Simulation summary

## K2Zr(NH2)6 (#167)
r2SCAN results
one-dimensional r.m.s. amplitude of vibration of potassium atoms at 298 K: 0.195 Å
one-dimensional r.m.s. amplitude of vibration of zirconium atoms at 298 K: 0.115 Å
one-dimensional r.m.s. amplitude of vibration of nitrogen atoms at 298 K: 0.167 Å
one-dimensional r.m.s. amplitude of vibration of hydrogen atoms at 298 K: 0.207 Å

## Zr3Cu (#123)
r2SCAN results
one-dimensional r.m.s. amplitude of vibration of zirconium atoms at 298 K: 0.083 Å
one-dimensional r.m.s. amplitude of vibration of copper atoms at 298 K: 0.122 Å

## TlBS3 (#14)
r2SCAN results
one-dimensional r.m.s. amplitude of vibration of thallium atoms at 298 K: 0.214 Å
one-dimensional r.m.s. amplitude of vibration of boron atoms at 298 K: 0.124 Å
one-dimensional r.m.s. amplitude of vibration of sulfur atoms at 298 K: 0.141 Å

## Mg6NiMnO8 (#123)
r²SCAN+U results
one-dimensional r.m.s. amplitude of vibration of magnesium atoms at 298 K: 0.065 Å
one-dimensional r.m.s. amplitude of vibration of nickel atoms at 298 K: 0.061 Å
one-dimensional r.m.s. amplitude of vibration of manganese atoms at 298 K: 0.063 Å
one-dimensional r.m.s. amplitude of vibration of oxygen atoms at 298 K: 0.065 Å

## LiAuS (Fddd)
r2SCAN results
one-dimensional r.m.s. amplitude of vibration of lithium atoms at 298 K: 0.170 Å
one-dimensional r.m.s. amplitude of vibration of gold atoms at 298 K: 0.143 Å
one-dimensional r.m.s. amplitude of vibration of sulfur atoms at 298 K: 0.134 Å

## Li2SeO4·H2O (#4)
r2SCAN results
one-dimensional r.m.s. amplitude of vibration of lithium atoms at 298 K: 0.131 Å
one-dimensional r.m.s. amplitude of vibration of hydrogen atoms at 298 K: 0.232 Å
one-dimensional r.m.s. amplitude of vibration of selenium atoms at 298 K: 0.103 Å
one-dimensional r.m.s. amplitude of vibration of oxygen atoms at 298 K: 0.142 Å

## GeSi (#187)
r2SCAN results
one-dimensional r.m.s. amplitude of vibration of germanium atoms at 298 K: 0.079 Å
one-dimensional r.m.s. amplitude of vibration of silicon atoms at 298 K: 0.079 Å

## SiP2O7 (silicon diphosphate) (#14)
r2SCAN results
one-dimensional r.m.s. amplitude of vibration of silicon atoms at 298 K: 0.054 Å
one-dimensional r.m.s. amplitude of vibration of phosphorus atoms at 298 K: 0.050 Å
one-dimensional r.m.s. amplitude of vibration of oxygen atoms at 298 K: 0.070 Å